According to r2SCAN meta-GGA, the (100) facet of Tutton salt Tl2Cu(SeO4)2·6H2O (outermost layer 2 O, subsurface Tl) has a surface energy σ of 0.20 J/m².